First-principles data

1. low-density a-InGaZnO4 model with ρ = 4.75 g·cm⁻³, In atom (neighbours O at 1.99, 2.05, 2.09 and 2.11 Å; nearest metal In at 3.21 Å; 3.85 Å from the defect) at interstitial H (charge +1; as a hydroxyl; nearest metals Ga at 2.4 Å, In at 2.7 Å, Ga at 3.3 Å, Zn at 3.5 Å and Ga at 3.7 Å): r²SCAN (remark: not checked against measurements; a learned potential made the glass; without the cell's charged background, about 0.2 eV higher per unit of positive charge; with the core hole its sign may differ) ΔEB(In 1s, initial state) with respect to the pristine-film In average 0.16 eV, initial-state ΔBE(In 1s) vs. the same atom without the defect 0.55 eV